Calculations on a neutral missing Zn atom (V_Zn) in ordered Cd0.75Zn0.25Se (Amm2, #38) (pure-element reservoirs, 32-atom supercell) with DFT-LDA yield a formation energy of 3.19 eV. With PET-OMAD-S (machine-learned potential), we obtain for a neutral Pt interstitial in Ca3Pt2Ge3 (P21/m) (32-atom cell, from the pure elements) a formation energy of 0.39 eV. Calculations on a neutral missing Au atom (V_Au) in ZrNiAuAl (P-6m2, #187) (pure-element reservoirs, 32-atom supercell) with r2SCAN meta-GGA yield a formation energy of 2.15 eV. Calculations on a neutral missing Ce atom (V_Ce) in CeAl2Ge2 (P-3m1, #164) (pure-element reservoirs, 30-atom supercell) with BEEF-vdW (remark: doubtful: it includes the strain energy of another functional's geometry) yield a formation energy of 2.22 eV. With DFT-LDA, we obtain for a neutral missing Pd atom (V_Pd) (site 4 of 4) in Y2TiPd9 (P4/mmm, #123) (pure-element reservoirs, 24-atom supercell) (remark: doubtful: it includes the strain energy of another functional's geometry) a formation energy of 2.17 eV. Calculations on a neutral missing Ir atom (V_Ir) in W2Ru3Ir3 (P-6m2, #187) (pure-element reservoirs, 24-atom supercell) with DFT-LDA (remark: doubtful: it includes the strain energy of another functional's geometry) yield a formation energy of 4.05 eV. Calculations on a neutral missing Au atom (Va_Au) in VAu (P4/nmm, #129) (vanadium-rich, 32 atoms/cell) with DFT (PBEsol) yield a formation energy of 1.52 eV. With HSE06 hybrid DFT, we obtain for a neutral missing O atom (V_O) (next to 2 Cr and 1 Ge) in CrGeO4 (I41md, #109) (pure-element reservoirs, 36-atom supercell) (remark: doubtful: it includes the strain energy of another functional's geometry) a formation energy of 2.06 eV.